DFT results

In2Al2As2SbP [P1, #1]
functional: HSE06@PBE
calculated energy gap: 0.92 eV